Computed values

DFT-r2SCAN gives the (100) surface of rutile TiO2 in P42/mnm a r2SCAN molecular adsorption energy of H2 of -0.10 eV. DFT-r2SCAN predicts that CaLaGa2 in Amm2 has an incompressibility of 47 GPa. r2SCAN+rVV10 gives tetragonal ordered Ga0.5Al0.5P in No. 115 a V/N of 20.3 Å³/atom. DFT-r2SCAN gives tetragonal Ir3Si in No. 140 a formation energy of -0.40 eV per atom. In the lab, it shows a formation enthalpy of -36.7 kcal/mol (298 K).